Computed values

a (010)-oriented W₂Mo surface (Cmmm) (9.5 Å film) was studied in r²SCAN, where its DOS within ~0.2 eV of EF equals 0.951 states/eV per atom.
Within LDA, a (10-10)-oriented hexagonal FeGe surface (5.7 Å film) is found to have a DOS within ~0.2 eV of EF of 0.698 states/eV per atom, a spin polarisation in the vicinity of the Fermi level of -39.40 % and a highest spin moment of any atom of 2.386 μB.
LaNi₂B₂C (I4/mmm) was studied in PBE, where its DOS within ~0.2 eV of EF equals 0.385 states/eV per atom.
Within LDA, a (100)-oriented AgCuNiSn surface (Pmn2₁) (6.7 Å film) is found to have a DOS within ~0.2 eV of EF of 0.631 states/eV per atom.
TaMo (Cmmm) was studied in PBEsol, where its DOS within ~0.2 eV of EF equals 0.670 states/eV per atom and its average Fermi velocity equals 6.936 10⁵ m/s.
Within PBE+D3(BJ), a sheet of TlGaSeTe (R3m) (2 layers) is found to have a DOS within ~0.2 eV of EF of 0.090 states/eV per atom.
A (110) film of MgO (about 8 Å thick, with Ni for the outermost Mg) was studied in LDA, where its DOS within ~0.2 eV of EF equals 0.392 states/eV per atom, its spin polarisation in the vicinity of the Fermi level equals -8.15 % and its highest spin moment of any atom equals 0.413 μB.
Within PBE, PtCuAl₃ (P3m1) is found to have a DOS within ~0.2 eV of EF of 0.206 states/eV per atom.
Within LDA, TiNbMo₂ (Imm2) is found to have a DOS within ~0.2 eV of EF of 0.838 states/eV per atom.
Within LDA, SrMg (Pm-3m) is found to have a DOS within ~0.2 eV of EF of 0.891 states/eV per atom and an average Fermi velocity of 4.578 10⁵ m/s.
Within r²SCAN, a (010)-oriented Hf₂ZrWC₄ surface (C2/m) (6.4 Å film) is found to have a DOS within ~0.2 eV of EF of 0.388 states/eV per atom.
A 2D form of ReSTe (P6₃mc) (2 layers) was studied in PBE+D3(BJ), where its DOS within ~0.2 eV of EF equals 0.801 states/eV per atom.
A (11-20) film of HfZr (about 8 Å thick, with Mg for the outermost Hf) was studied in r²SCAN, where its DOS within ~0.2 eV of EF equals 0.982 states/eV per atom.
The (11-20) surface of WC-type NbN (P-6m2) (8.9 Å film) was studied in WC, where its DOS within ~0.2 eV of EF equals 0.554 states/eV per atom.
Within PBE, a (110)-oriented PbBi surface (P4/mmm) (7.5 Å film) (remark: doubtful) is found to have a DOS within ~0.2 eV of EF of 0.581 states/eV per atom.
a (001)-oriented B1 NbC surface (4.4 Å film) was studied in PBE, where its DOS within ~0.2 eV of EF equals 0.356 states/eV per atom.
Hf₃TiC₂N₂ (P4mm) was studied in PBEsol, where its DOS within ~0.2 eV of EF equals 0.247 states/eV per atom.
a (001)-oriented B20 NiSi surface (P2₁3) (4.5 Å film) was studied in PBE, where its DOS within ~0.2 eV of EF equals 0.398 states/eV per atom.
Within r²SCAN, a (100)-oriented HfTi₅N₆ surface (C2/m) (4.5 Å film) is found to have a DOS within ~0.2 eV of EF of 0.443 states/eV per atom.
a (001)-oriented SnGe surface (Pmma) (12.3 Å film, hydrogen-capped) was studied in PBEsol (remark: doubtful), where its DOS within ~0.2 eV of EF equals 0.049 states/eV per atom.
Within revPBE, a (001)-oriented C49-TiSi₂ surface (5.3 Å film) is found to have a DOS within ~0.2 eV of EF of 0.510 states/eV per atom.
orthorhombic NiGe was studied in r²SCAN, where its DOS within ~0.2 eV of EF equals 0.272 states/eV per atom.
AgCuIn4 (I422) was studied in r²SCAN, where its DOS within ~0.2 eV of EF equals 0.395 states/eV per atom.
Within PBE, PtPdAuIn (Pmm2) is found to have a DOS within ~0.2 eV of EF of 0.288 states/eV per atom and an average Fermi velocity of 8.303 10⁵ m/s.